Computed values

We ran PBEsol ΔSCF on r2SCAN+rVV10 geometries on a Si atom (in a molecule with no bond to the surface; bonded to O and 3 C) of intact adsorbed SiMe3(OMe) on Si(100)-(2×1):H,OH with one of each on every dimer and all OH along the same edge of the row (at a coverage of 0.85/nm²) (remark: its lab check passed, but had no case like this; the surface is metastable, as it has a lower form) and found that its Si 2p3/2 core ionization energy (relative to the vacuum level of the surface with no adsorbate, calibrated using one experimental peak) is 106.16 eV and its Si 2p3/2 BE shift from the substrate signal is 2.45 eV.
When a Si atom (bonded to 3 H and N) of intact adsorbed SiH3(NMe2) on amorphous HfO2 with 6.7 OH per nm² (coverage 0.84 per nm²) is calculated with r2SCAN ΔSCF on r2SCAN+rVV10 geometries (remark: its lab check passed, but had no case like this; one small patch, and a learned potential made the glass), the Si 2p3/2 core ionization energy (relative to the vacuum level of the surface with no adsorbate, calibrated using one experimental peak) is 105.93 eV.
When a surface Si atom (bonded to 2 Si and Ge, and to O of the adsorbate; 0.7 Å below the adsorbate-free surface's top heavy atom) beside intact adsorbed H2O2 on clean Si₀.₅Ge₀.₅(100)-p(2×2) with buckled dimers (at a coverage of 0.82/nm²) is calculated with HSE06 ΔSCF on r2SCAN+rVV10 geometries (remark: one random arrangement of the alloy; at best metastable, as a reacted form is lower), the Si 2p3/2 core ionization energy (relative to the vacuum level of the surface with no adsorbate, calibrated using one experimental peak) is 105.10 eV and the Si 2p3/2 BE shift from the substrate signal is 0.87 eV.